* pristine wurtzite ZnO(10-10), surface Zn atom (bonded to 3 O, and to F of the adsorbate; level with the adsorbate-free surface's top heavy atom; Zn-O 1.93 to 2.08 Å, Zn-adsorbate F 1.94 Å) beside reacted HF (split into F (on Zn) and H (on O)), θ = 0.75 nm⁻²: r²SCAN ΔSCF on r²SCAN+rVV10 geometries (remark: its lab check passed, but had no case like this; other products may be lower) Zn 2p3/2 CLS relative to the substrate component 0.79 eV, Zn 2p3/2 core-level shift excluding final-state screening, relative to the same line of the substrate 0.39 eV, final-state term of ΔE_B(Zn 2p3/2) relative to the substrate peak 0.40 eV